formula & symmetry & system & method & remark & result & measured \\
\hline
monoclinic ZrPtS₂Se₂ & Pm & two-dimensional (2D) nanosheet, layer count 1 & MS2 & doubtful & conduction band minimum below the vacuum level 4.76 eV & - \\
Y2Re4Si2BC & C2/m & - & RPBE & - & volume per atom 16.2 Å^3/atom & - \\
hexagonal Cu₃Sn & P6₃/mmc & (0001) slab, 8.5 Å thick film & vdW-DF-cx & - & density of states within about 0.2 eV of the Fermi energy 0.282 states/eV per atom & - \\
BN & P-6m2 & sheet, 2 layers & HSE06@PBE & doubtful & conduction band minimum below the vacuum level 0.96 eV & BN (cubic, F-43m): electron affinity = -0.3 eV \\
rhombohedral ordered Sc₀.₈In₀.₂N & R3̄m & neutral vacant Sc site (VSc) (site 2 of 2), supercell size: 30 atoms & DFT (PBEsol) & doubtful & M_tot per cell 0.948 Bohr magnetons & - \\
monoclinic LiNiO₂ & C2/m & (100) slab, 4.7 Å thick film & DFT (PBEsol) & - & ionization potential 6.72 eV & - \\
monoclinic ordered YSc₀.₅In₀.₅N₂ & C2/m & - & DFT (r2SCAN) & - & CBM effective mass 0.36 m₀ & - \\
monoclinic InAlO₃ & C2/m & - & DFT (PBEsol) & - & shortest interatomic distance d_min 1.758 Å & - \\
Ti2GaAl & Pmmm & neutral Ga vacancy, 32-atom cell, from the pure elements & PW91 & doubtful: it includes the strain energy of another functional's geometry & formation energy E_f 2.67 eV & - \\
monoclinic NbAs₂ & C2/m & (100) slab, 8.1 Å thick film & DFT (PBEsol) & - & work function Φ 4.62 eV & - \\
NaNO2 & Imm2 & (010) surface, 13.6 Å film & PBE0@PBE & - & theoretical bandgap energy 4.64 eV & bulk NaNO2 (Imm2): optical gap = 3.14 eV (293 K) \\
rhombohedral GaSbP₆ & R3m & - & DFT (LDA) & - & theoretical bandgap energy 0.00 eV & - \\
Mg5Al3 & Amm2 & Cd substituting for Al (site 2 of 3), 1 in 24 & DFT (PBE) & - & energy of substitution -0.16 eV & - \\
hexagonal CrN & P6̄m2 & - & DFT (PBE) & doubtful: it includes the strain energy of another functional's geometry & heat of formation -0.52 eV atom⁻¹ & CrN (Fm-3m): formation enthalpy = -29.8 kcal/mol (298 K) \\
Al2CS & P3m1 & (11-20) surface, 6.9 Å film & DFT (LDA) & - & conduction band minimum below the vacuum level 3.68 eV & - \\
trigonal ordered Ga₀.₅Al₀.₅P & P3m1 & (112̄0) slab, 3.8 Å thick film & DFT (LDA) & - & mean NN distance 2.270 Å; slab thickness between the outermost nuclei 2.305 Å; shortest interatomic distance d_min 2.261 Å & - \\
InTe & R3m & sheet, 3 layers & r2SCAN+D3(BJ) & - & reciprocal of the direction-averaged inverse hole effective mass 1.105 m₀ & - \\
cubic ordered Sn₀.₅Ge₀.₅ & F4̄3m & (110) slab, slab thickness 8.7 Å, H-passivated & DFT (PBEsol) & - & surface formation energy with respect to the bulk and H₂ molecules 0.431 J/m^2 & - \\
orthorhombic ordered Sn₀.₁₂₅Si₀.₃₇₅Ge₀.₅ & Amm2 & neutral vacant Sn site (VSn), supercell size: 32 atoms & DFT (PBEsol) & - & average outward breathing displacement of the defect's nearest neighbours -0.453 Å; largest atomic shift in the host crystal 0.655 Å & - \\
monoclinic AlTaO₄ & P2/c & neutral vacant Ta site (VTa), pure-element reservoirs, 24-atom supercell & DFT (r2SCAN) & doubtful: it includes the strain energy of another functional's geometry & formation energy E_f 17.93 eV & - \\
SiGe5N8 & Pm & - & DFT (PBEsol) & - & mixing energy relative to Si₃N₄ and Ge₃N₄ in the P63/m structure 9.223 meV atom⁻¹ & - \\
rhombohedral Tl₆TeO₆ & R3̄ & (0001) slab, 7.5 Å thick film & DFT (PBE) & - & conduction band minimum below the vacuum level 3.67 eV & - \\
monoclinic ordered Si₀.₅Ge₀.₅ & Cm & Bi on the Ge site (BiGe) (site 5 of 5), 1 out of 15 & AM05 & - & theoretical largest energy gap near the Fermi level 0.400 eV; theoretical HOMO-LUMO energy gap ΔEHL 0.000 eV & Si0.5Ge0.5 (alloy, amorphous): optical gap = 1.45 eV (film, hydrogenated a-Si,Ge:H, about 50 at.% Ge, glow discharge, Tauc plot) \\
MnTe & P-3m1 & Zn substituting for Mn, under -3% of biaxial strain in the (0001) plane, 1 in 18 & DFT (PBEsol) & doubtful: it includes the strain energy of another functional's geometry & energy of substitution 0.05 eV & - \\
dhcp Ag & - & (0001) slab, 11.7 Å thick film & DFT (PBEsol) & - & work function Φ 4.64 eV & Ag (Fm-3m): work function = 4.52 eV \\
tetragonal Ba₂Sr₄PbSnO₂ & P4̄m2 & - & DFT (PBE) & doubtful: it includes the strain energy of another functional's geometry & heat of formation -1.39 eV atom⁻¹ & - \\
triclinic ordered MgSn₀.₂₅Ge₀.₂₅Si₀.₅N₂ & P1 & - & DFT (PBEsol) & - & theoretical density 4.052 g/cm³; mean NN distance 1.856 Å; a 5.160 Å; b-axis length 5.493 Å; lattice parameter c 6.604 Å; mean interatomic distance between germanium and its 4 nearest neighbouring atoms 1.878 Å & - \\
IrMoO5 & Amm2 & - & PET-MAD-S 1.6 (machine-learned potential) & - & volume per atom 12.9 Å^3/atom & - \\
rhombohedral ordered Sn₀.₂Ge₀.₈S₀.₂Te₀.₈ & R3m & (112̄0) slab, 8.4 Å thick film & WC & - & theoretical smallest valence-to-conduction band gap at the same k-point 0.804 eV & - \\
monoclinic ordered Na₀.₅Li₁.₅CO₃ & C2/m & - & DFT (PBE) & - & CBM effective mass 0.77 m₀ & - \\
monoclinic GaAlNP & Cm & (010) slab, 8.7 Å thick film & PBE+D3 & doubtful: it includes the strain energy of another functional's geometry & E_surf 0.92 J/m^2 & - \\
cubic TaTi & Pm3̄m & - & DFT (PBE) & - & density of states within about 0.4 eV of the Fermi energy 1.836 states/eV per atom; enthalpy of mixing ΔH_mix with respect to pure Im3̄m tantalum and Im3̄m titanium 58.47 meV atom⁻¹ & - \\